SrGeCl₆ [R3̄m]; PET-MAD-S 1.6 (machine-learned potential); K0: 15 GPa